DFT results

We ran r2SCAN on BiLuAgLiTe4 (space group P2/m) and found that its mixing energy relative to Li2LuBiTe4 and Ag2LuBiTe4 in the P2/m structure is -11.79 meV atom⁻¹.